## barium calcium fluoride BaCa₂F₆ (P3̄m1, No. 164), P3̄m1 ordering, 17% unlike pairs
PET-MAD-S 1.6+D3(BJ) (machine-learned potential) results
E − E(P3̄m1 order, 33% unlike pairs): -3.570 meV/atom

## potassium tantalum niobium oxide K₂TaNbO₆ (Pm, No. 6)
PBEsol results
remark: doubtful
hole conductivity effective mass (directional harmonic mean): 1.492 m0

## Pb2HfTiO6 (P4mm), +0.75% biaxial strain in the (100) plane
PBE results
atomic volume: 14.0 Å³ per atom

## Mg4TlSb (R-3m)
PBEsol results
formation energy: -0.16 eV atom⁻¹

## Cd₂HgSTe₂ (Imm2, No. 44), +1.6% uniaxial strain parallel to [001]
WC results
atomic volume: 31.3 Å³ per atom

## PbGe₃Se₄ (Cm, No. 8), ε_biax = -1% in the (010) plane
PBEsol results
cell length a: 11.39 Å
b-axis lattice constant: 8.107 Å
lattice parameter c: 4.034 Å
crystal density: 6.606 g/cc
mean nearest-neighbour (NN) spacing: 2.689 Å
distance from selenium to the closest atom in its first coordination shell: 2.634 Å

## Si₃Sn (P4̄m2, No. 115), ε_biax = -0.8% in the (001) plane
MACE-MPA-0 (machine-learned potential) results
E_strain: 0.926 meV/atom
average in-plane stress (σxx + σyy)/2 (tensile > 0): -0.772 GPa

## CdCl2-type nickel chloride
LDA results
remark: without LO-TO splitting
highest phonon wavenumber at q = 0 (without LO–TO splitting): 284 cm⁻¹

## barium manganese antimonide BaMnSb₂ (I4/mmm, No. 139), pressurized to 0.5 GPa
PBE0 results
magnetization M: 0.00 μ_B/atom

## Si₃CGe₂ (Cm, No. 8)
SCAN results
remark: doubtful: it includes the strain energy of another functional's geometry
formation energy: 0.28 eV atom⁻¹

## indium gallium aluminum oxide InGa₂AlO₆ (R3, No. 146), +1% (0001) biaxial strain, out-of-plane dimension fixed
HSE06@PBE results
calculated energy gap: 3.80 eV

## lead aluminum niobium oxide Pb₂AlNbO₆ (Pmm2, No. 25)
LDA results
atomic volume: 11.9 Å³ per atom

## PtOS (P4/nmm, No. 129)
r²SCAN results
DOS near EF (about ±0.2 eV): 0.539 states/eV per atom

## tungsten molybdenum sulfide W₃MoS₈ (P6̄m2, No. 187), pressurized to 3 GPa
SevenNet-0+D3(BJ) (machine-learned potential) results
atomic volume: 16.6 Å³ per atom

## Pb₃C₂Ge (P3m1, No. 156), pressurized to 1 GPa
PBEsol+SOC results
DOS near EF (about ±0.4 eV): 0.250 states/eV per atom

## Mg₃CTe (Pm3̄m, No. 221), +1.6% (001) biaxial strain, out-of-plane dimension fixed
PBEsol results
remark: doubtful
ε∞ (isotropic average): 12.20